r2SCAN meta-GGA gives Sb₂O₃ (No. 167) a median energy of the optical transitions of 6.195 eV.

DFT (PBEsol) gives UPt4Sn (F-43m) (remark: doubtful) a density of states within about 0.2 eV of the Fermi level of 1.601 states/eV per atom and a largest spin moment on one atom of 1.893 μB.